Computed values

PET-OMAD-S (machine-learned potential) run on In4BPSb4 (R3m) finished: enthalpy of formation = 0.2 eV per atom